DFT results

| Crystal | Space group | Case | Functional | Result |
|---|---|---|---|---|
| α-lithium gallate | R-3m, no. 166 | (10-14) surface plane | r²SCAN+rVV10 | ionization potential 6.06 eV |
| Al₂Si₃₄C₃₅O | Amm2, no. 38 | - | DFT (r2SCAN) | average volume per atom 10.4 Å³ per atom |
| Ca₂MgTeO₆ | P-1, no. 2 | (110) surface plane | DFT (r2SCAN) | γ_surf 1.00 J/m^2 |
| MgCd₂Te₃ | Imm2, no. 44 | In_{Cd} | the study of a defect (r²SCAN, against HSE06's band edges, with one trapped carrier's self-interaction removed) | defect formation energy at mid-gap under the most favorable growth conditions 0.04 eV |
| lutetium scandate (LuScO₃) | Ibca, no. 73 | - | DFT (r2SCAN) | calculated band gap 4.38 eV |
| Ti₃Ru₆AlSi₂ | C2/m, no. 12 | (33-1) surface plane | DFT (r2SCAN) | γ_surf 2.63 J/m^2 |
| Sr₂Ti₂Sb₂OF₂ | I4/mmm, no. 139 | - | DFT (r2SCAN) | largest local moment 0.54 Bohr magnetons; saturation magnetic polarisation J_s 0.00 T; abs(P(E_F)) 0.00 %; energy change from FM to the most stable non-FM ordering -30 meV per magnetic atom |
| ScThN2 | R-3m | (10-14) surface | DFT (r2SCAN) | workfunction 1.91 eV |